Computed values

formula; system; functional; remark; mixing enthalpy ΔH_mix with respect to In2TeSe and In2TeS in the same 2D structure [meV/atom]
In4Te2SeS; sheet; PET-OMat-S (machine-learned potential); doubtful: the cell and its end members may not have kept one structure; -0.536
In6 S2 Se1 Te3; isolated sheet; DFT (PBEsol); -; -0.883
In8 S3 Se1 Te4; isolated sheet; PET-OMat-S (machine-learned potential); doubtful: the cell and its end members may not have kept one structure; -0.358